DFT results

When LaFCl2 [C2/c] is calculated with HSE06, the V/N is 24.2 Å^3/atom. We ran PET-OMAD-S (machine-learned potential) on Ga2BSb3 [P3m1] (remark: without LO-TO splitting) and found that its ω_max(Γ) is 540 cm-1. We ran rMS-RPBEl on Sn2Be2PAs3 [C2] and found that its E_form is -0.22 eV/atom. We ran r²SCAN on Ra2Cu4AsP3 [Amm2] and found that its E_form is -0.56 eV/atom.